Calculated properties

2H-tungsten disulfide, Ta-for-W substitution next to a N-for-S substitution (TaW–NS), 2H structure with measured lattice constants, Cs-symmetric defect in charge state 0; RPBE; ⟨d(N–W)⟩ over 2 W neighbors of the defect N 2.005 angstrom